YbRu2Ge2 (I4/mmm), V_Yb×, calculated in a cell of 25 atoms; HSE12s; density of states within about 0.4 eV of the Fermi level: 0.393 states/eV per atom
Ti3Ru2Pt (P4/mmm), (110) surface, film thickness 8.8 Å; r2SCAN+SOC; work function: 4.42 eV